Calculated properties

Within r2SCAN-D4/SMD//B3LYP-D4, the wet-etch step in which aqueous OH⁻ breaks the Ge-Si bond of the SiGe cluster model Ge(OH)₃-SiH₃ (plus 3 explicit H2O, etchant conc. 1 M, proceeding associatively) (remark: this method missed its lab check) is found to have a Gibbs energy of the product complex relative to the separated reactants (25 °C) of -25.6 kJ/mol.
H₂F₃⁻ attack on cluster-modeled low-k organosilicate (Si(CH₃)(OH)₂-OSiH₃) in water with Si-O bond rupture (plus 3 explicit H2O, etchant conc. 1 M, proceeding associatively) was studied in r2SCAN-D4/SMD//B3LYP-D4 (remark: this method missed its lab check), where its Gibbs energy of the product complex relative to the separated reactants (25 °C) equals 3.1 kJ/mol.
Within ωB97M-V/SMD//B3LYP-D4, the Hf–O bond-breaking reaction between HF₂⁻ and HfF₃-OSi(OH)₃ (hafnium silicate in the cluster approximation) under aqueous conditions (3 extra explicit H2O, [etchant] = 1 M, incoming ligand coordinates to the metal first) (remark: this method missed its lab check; includes the metal's uptake of water; the metal may hold too few waters; forms with a further bridge, which can be much lower, were left out) is found to have a Gibbs energy of the product complex relative to the separated reactants (25 °C) of -144.0 kJ/mol.
Within r2SCAN-D4/SMD//B3LYP-D4, the aqueous reaction Ti(OH)₃-OSi(OH)₃ + F⁻ (Ti–O cleavage, Ti silicate cluster model) (3 extra explicit H2O, [etchant] = 1 M, incoming ligand coordinates to the metal first) (remark: this method missed its lab check; includes the metal's uptake of water; the metal may hold too few waters; forms with a further bridge, which can be much lower, were left out) is found to have a Gibbs energy of the product complex relative to the separated reactants (25 °C) of -12.4 kJ/mol.
Within PBE0-D3(BJ)/SMD//B3LYP-D4, Si-O bond breaking by H2O in the water-solvated Si(OSiH₃)₂(OCH₃)-OSiH₃ cluster model of SiO₂ (in neat water with 3 additional explicit waters, associative route) (remark: this method missed its lab check) is found to have a Gibbs energy of the product complex relative to the separated reactants (25 °C) of 24.5 kJ/mol.
the scission by aqueous HF₂⁻ of the Ti–N bond in a Ti(OH)₃-NH₂ cluster modeling the oxidized surface of titanium nitride (3 extra explicit H2O, [etchant] = 1 M, incoming ligand coordinates to the metal first) was studied in ωB97M-V/C-PCM//B3LYP-D4 (remark: this method missed its lab check; includes the metal's uptake of water; the metal may hold too few waters), where its Gibbs energy of the product complex relative to the separated reactants (25 °C) equals -51.7 kJ/mol.
Within ωB97M-V/SMD//B3LYP-D4, the aqueous cleavage of the Si-Si bond of Si(OSiH3)3-SiH3 (a cluster model of silicon under its native oxide) by HF (plus 3 explicit H2O, etchant conc. 1 M, proceeding associatively) (remark: this method missed its lab check) is found to have a Gibbs energy of the product complex relative to the separated reactants (25 °C) of -97.0 kJ/mol.
Within r2SCAN-D4/SMD//B3LYP-D4, borosilicate glass B-O scission by NH₃ (aqueous, cluster model B(OH)₂-OSi(OH)₃) (plus 3 explicit H2O, etchant conc. 1 M, proceeding associatively) (remark: this method missed its lab check) is found to have a Gibbs energy of the product complex relative to the separated reactants (25 °C) of 10.8 kJ/mol.
Within LC-ωPBE-D3(BJ)/SMD//B3LYP-D4, the aqueous reaction In(OH)₂(H₂O)-OSi(OH)₃ + F⁻ (In–O cleavage, In silicate cluster model) (3 extra explicit H2O, [etchant] = 1 M, incoming ligand coordinates to the metal first) (remark: this method missed its lab check; includes the metal's uptake of water; the metal may hold too few waters; forms with a further bridge, which can be much lower, were left out) is found to have a Gibbs energy of the product complex relative to the separated reactants (25 °C) of -6.6 kJ/mol.
the aqueous cleavage of the Hf-O bond of Hf(OH)3-OY(OH)2(H2O) (a cluster model of doped or mixed HfO2) by HF with H3O⁺ (route starting with metal binding of the new group, in 1 M pre-associated etchant with 3 extra explicit solvent waters) was studied in LC-ωPBE-D3(BJ)/SMD//B3LYP-D4 (remark: this method missed its lab check; includes the metal's uptake of water; the metal may hold too few waters; forms with a further bridge, which can be much lower, were left out), where its Gibbs energy of the product complex relative to the separated reactants (25 °C) equals -191.3 kJ/mol.
Within r2SCAN-D4/SMD//B3LYP-D4, the aqueous cleavage of the In-P bond of InCl2(H2O)-PH2 (a cluster model of InP) by HCl (3 further explicit waters, etchant at 1 mol/L, its parts already together, a path on which the metal first binds the new group) (remark: this method missed its lab check; includes the metal's uptake of water; the metal may hold too few waters) is found to have a Gibbs energy of the product complex relative to the separated reactants (25 °C) of -24.6 kJ/mol.
Within PBE0-D3(BJ)/SMD//B3LYP-D4, the aqueous cleavage of the Si-N bond of Si(OH)3-NHSi(OH)3 (a cluster model of silicon nitride) by water (3 further explicit waters, in pure water, associative path) (remark: this method missed its lab check) is found to have a Gibbs energy of the product complex relative to the separated reactants (25 °C) of -32.3 kJ/mol.
Within ωB97M-V/C-PCM//B3LYP-D4, the aqueous cleavage of the Ga-N bond of Ga(OH)2(H2O)-NHGa(OH)2(H2O) (a cluster model of GaN) by HF2⁻ (3 further explicit waters, etchant at 1 mol/L, a path on which the metal first binds the new group) (remark: this method missed its lab check; includes the metal's uptake of water; the metal may hold too few waters; forms with a further bridge, which can be much lower, were left out) is found to have a Gibbs energy of the product complex relative to the separated reactants (25 °C) of -50.0 kJ/mol.
the Si-H cleavage reaction between the HF₂⁻ anion and the native oxide layer on Si in aqueous media (cluster model: Si(OSiH₃)₂(SiH₃)-H) (plus 3 explicit H2O, etchant conc. 1 M, proceeding associatively) was studied in r2SCAN-D4/SMD//B3LYP-D4 (remark: this method missed its lab check), where its Gibbs energy of the product complex relative to the separated reactants (25 °C) equals -95.8 kJ/mol.
the aqueous cleavage of the Ta-O bond of TaO(OH)2-OTaO(OH)2 (a cluster model of Ta2O5) by HF (3 further explicit waters, etchant at 1 mol/L, a path on which the metal first binds the new group) was studied in ωB97M-V/SMD//B3LYP-D4 (remark: this method missed its lab check; includes the metal's uptake of water; the metal may hold too few waters; forms with a further bridge, which can be much lower, were left out), where its Gibbs energy of the product complex relative to the separated reactants (25 °C) equals -83.8 kJ/mol.
Within ωB97M-V/SMD//B3LYP-D4, OH⁻-induced rupture of the Ge–Ge bond in the model SiGe cluster Ge(SiH₃)₂(OH)-GeH₃ in water (plus 3 explicit H2O, etchant conc. 1 M, proceeding associatively) (remark: this method missed its lab check) is found to have a Gibbs energy of the product complex relative to the separated reactants (25 °C) of 20.0 kJ/mol.
Within PBE0-D3(BJ)/SMD//B3LYP-D4, the H₃PO₄-induced splitting of the Si–N bond in a water-solvated silicon nitride cluster (Si(NHSiH₃)₂(NH₂)-NHSiH₃) (plus 3 explicit H2O, etchant conc. 1 M, proceeding associatively) (remark: this method missed its lab check) is found to have a Gibbs energy of the product complex relative to the separated reactants (25 °C) of -58.4 kJ/mol.
Within PBE0-D3(BJ)/SMD//B3LYP-D4, the cleavage of the Ge–O bond by aqueous F⁻ in the Ge(OH)₃-OGeH₃ cluster model of GeO₂ (plus 3 explicit H2O, etchant conc. 1 M, proceeding associatively) (remark: this method missed its lab check) is found to have a Gibbs energy of the product complex relative to the separated reactants (25 °C) of 27.6 kJ/mol.
Within PBE0-D3(BJ)/SMD//B3LYP-D4, the aqueous cleavage of the Ge-H bond of Ge(GeH3)2F-H (a cluster model of germanium) by F⁻ (3 further explicit waters, etchant at 1 mol/L, associative path) (remark: this method missed its lab check; a structure keeps a stray imaginary mode) is found to have a Gibbs energy of the product complex relative to the separated reactants (25 °C) of 22.0 kJ/mol.
Within PBE0-D3(BJ)/SMD//B3LYP-D4, the reaction of H₃PO₄ with Al(OH)₂(H₂O)–SbH₂ (model compound for AlSb) that cleaves the Al–Sb linkage in aqueous solution (3 extra explicit H2O, [etchant] = 1 M, incoming ligand coordinates to the metal first) (remark: this method missed its lab check; includes the metal's uptake of water; the metal may hold too few waters) is found to have a Gibbs energy of the product complex relative to the separated reactants (25 °C) of -104.2 kJ/mol.
Within LC-ωPBE-D3(BJ)/SMD//B3LYP-D4, OH⁻-induced Si–Si cleavage of Si(SiH₃)(OH)₂-SiH₃ in water (cluster model for Si) (plus 3 explicit H2O, etchant conc. 1 M, proceeding associatively) (remark: this method missed its lab check) is found to have a Gibbs energy of the product complex relative to the separated reactants (25 °C) of -109.3 kJ/mol.
Within ωB97M-V/SMD//B3LYP-D4, the aqueous cleavage of the Ga-O bond of [Ga(OH)3-OSi(OH)3]⁻ (a cluster model of a silicate of Ga) by HF with H3O⁺ (route starting with metal binding of the new group, in 1 M pre-associated etchant with 3 extra explicit solvent waters) (remark: this method missed its lab check; includes the metal's uptake of water; the metal may hold too few waters; forms with a further bridge, which can be much lower, were left out) is found to have a Gibbs energy of the product complex relative to the separated reactants (25 °C) of -50.0 kJ/mol.
Within r2SCAN-D4/SMD//B3LYP-D4, the reaction of HF with Si(NH₂)₃–NHBH₂ (model compound for SiBN) that cleaves the Si–N linkage in aqueous solution (plus 3 explicit H2O, etchant conc. 1 M, proceeding associatively) (remark: this method missed its lab check) is found to have a Gibbs energy of the product complex relative to the separated reactants (25 °C) of -99.2 kJ/mol.
Within PBE0-D3(BJ)/SMD//B3LYP-D4, acid attack by aqueous H₃O⁺ on the silicon nitride model cluster Si(OH)₂F-NHSiH₃ with hydrolysis of its Si–N bond (plus 3 explicit H2O, etchant conc. 1 M, proceeding associatively) (remark: this method missed its lab check) is found to have a Gibbs energy of the product complex relative to the separated reactants (25 °C) of -33.1 kJ/mol.